Computed values

Crystal; Case; Method; Remark; Isotropic ¹⁷⁷Hf hyperfine coupling a [MHz]; Axial ¹⁷⁷Hf hyperfine coupling b (A∥ = a + 2b) [MHz]
m-hafnium(IV) oxide; nearest-neighbor Ti_Hf–C_O pair, charge +1, spin 1/2, on the O site with 3 Hf at a mean 2.08 Å, about C1 symmetry, nucleus: Hf with 7 O at 2.02 to 2.34 Å, 3.12 Å from the atom with the most spin; r2SCAN on HSE06 geometries; "hardly checked against measurements for such a metal; this charge is never the stable one; the isotropic part lacks core polarization"; 17.7; 1.97